Compound, Symmetry, System, Method, Remark, Electron affinity [eV]
rhombohedral ScI3 (scandium triiodide), "R-3, no. 148", "ultrathin sheet, layer count 3", r2SCAN+D3(BJ), -, 4.09
H2P2ZrO6, P-3, "sheet, 1 layer", HSE06+D3, -, 1.46
Hf4ZrS8Te2, -, "neutral Zr-on-Hf antisite (5-fold site) in a sheet, 30-atom cell", HSEsol+SOC, -, 4.92
tetragonal Ag2CuInS4(100) surface, "I-4, no. 82", 5.6 Å thin film, LDA, -, 4.64
NiTa2O6, P42/mnm, "(001) surface, 13.5 Å film", PBEsol, -, 5.93
orthorhombic AgInSe2 (silver indium diselenide), "Pna2_1, no. 33", "(100) slab, 7.3 Å thin film", optB88-vdW, -, 4.70
Ca2GeP2, Cmc21, "(100) surface, 3.8 Å film", PBEsol, -, 1.77
monoclinic BiSO3F(010) surface, "P2_1/m, no. 11", 14.2 Å thin film, HSEsol+SOC, -, 4.00
trigonal Na2H6PtO6, "P-3, no. 147", "ultrathin sheet, layer count 2", rVV10, -, 2.26
MgInVCl6, P312, "(11-20) surface, 6.3 Å film", PBEsol, -, 5.06
tetragonal Cs2SbOF5(100) surface, "I4mm, no. 107", 12.6 Å thin film, HSE06, -, 2.08
monoclinic La2YIn3Te6(010) surface, "C2/m, no. 12", 6.7 Å thin film, BEEF-vdW, -, 3.61
AgBSe2, -, "V_{Se}^× (4-fold site) in a sheet, 32-atom host supercell", HSE12, doubtful, 3.98
tetragonal ScTe4(100) surface, "P4/mcc, no. 124", 12.6 Å thin film, OFR2, -, 4.57
YFBr2, Immm, "sheet, 1 layer", vdW-DF2, -, 4.00
monoclinic In7GaSe8, "Cm, no. 8", "ultrathin sheet, layer count 2", r2SCAN+D3(BJ), doubtful, 4.31